Q: What does r²SCAN give for O6Sn2Ti (No. 162) (P-31m site ordering, fraction of unlike pairs = 33%) (remark: doubtful: a label or description may not fit the structure that was computed)?
A: The energy per atom referenced to the P-31m-ordered phase with 67% unlike pairs is -67.01 meV per atom.